[SevenNet-0 (machine-learned potential)] caesium lead iodide (space group Amm2): ΔE (vs. Pnma phase) = 32.18 meV per atom
[PET-OMat-S (machine-learned potential)] PtSi (space group P63/mmc): ΔE (vs. Pnma phase) = 80.05 meV per atom